Simulation summary

Compound	Symmetry	Method	V/N [Å³ per atom]
Ni<sub>3</sub>TlGeS<sub>2</sub>	R-3m	r2SCAN+rVV10	15.4